DFT results

r2SCAN+rVV10 gives a (101̄0)-oriented Co₃Ni₃Cu surface (P6₃/m, No. 176) (film thickness 11.3 Å) a density of electronic states g(E) within roughly 0.2 eV on either side of the Fermi level of 0.847 states/eV per atom, a spin polarisation of the electronic states near the Fermi level of -70.62 % and a largest atomic spin magnetic moment of 2.153 μB.

WC gives the (110) surface of Ru2NiAl3 (P4/mmm) (8.4 Å film) a density of electronic states g(E) within roughly 0.2 eV on either side of the Fermi level of 0.741 states/eV per atom.

HSE06 gives TiWO3 (C2/m) a density of electronic states g(E) within roughly 0.2 eV on either side of the Fermi level of 0.341 states/eV per atom.

BLYP predicts that the (110) surface of La2Rh2Au (Cmmm) (11.4 Å film) has a density of electronic states g(E) within roughly 0.2 eV on either side of the Fermi level of 0.576 states/eV per atom.

r²SCAN gives a (110)-oriented AuAgIn surface (I4mm, No. 107) (film thickness 7.6 Å) a density of electronic states g(E) within roughly 0.2 eV on either side of the Fermi level of 0.361 states/eV per atom.

r²SCAN gives a (001)-oriented V₂W₅ surface (C2/m, No. 12) (film thickness 20.6 Å) a density of electronic states g(E) within roughly 0.2 eV on either side of the Fermi level of 0.570 states/eV per atom.

LDA gives a film, in (0001) orientation, of Mn₃Co (approximately 8 Å thick) a density of electronic states g(E) within roughly 0.2 eV on either side of the Fermi level of 1.368 states/eV per atom.

r2SCAN+rVV10 predicts that Zr₂NbCN₂ (I4/mmm, No. 139) has a density of electronic states g(E) within roughly 0.2 eV on either side of the Fermi level of 0.292 states/eV per atom.

r²SCAN predicts that a film, in (001) orientation, of ZrAg₄ (~14 Å thick ({110} of the parent cubic lattice), outermost Ag replaced by Cu) has a density of electronic states g(E) within roughly 0.2 eV on either side of the Fermi level of 0.456 states/eV per atom.

GGA-PBEsol predicts that a (110)-oriented ordered CoGe₀.₂Si₀.₈ surface (P4/m, No. 83) (film thickness 13.6 Å) has a density of electronic states g(E) within roughly 0.2 eV on either side of the Fermi level of 0.426 states/eV per atom.

LDA predicts that a (100)-oriented FePd₃Cu surface (Cmcm, No. 63) (film thickness 7.8 Å) (remark: doubtful) has a density of electronic states g(E) within roughly 0.2 eV on either side of the Fermi level of 0.750 states/eV per atom and a spin polarisation of the electronic states near the Fermi level of -59.92 %.

HSE06 predicts that a (110)-oriented ScHfCu surface (I4mm, No. 107) (film thickness 8.9 Å) has a density of electronic states g(E) within roughly 0.2 eV on either side of the Fermi level of 0.689 states/eV per atom.